Calculated properties

GGA-PBE run on Pt3SSe3Te2 [P3m1], +1.5% biaxial strain in the (0001) plane, other dimensions held (remark: doubtful) finished: density of states within about 0.2 eV of the Fermi level = 0.289 states/eV per atom
GGA-PBE run on AuAgGa2 [Fm-3m], on the lattice of AuScGa2 finished: density of states within about 0.2 eV of the Fermi level = 0.357 states/eV per atom, mean Fermi velocity = 11.62 10⁵ m/s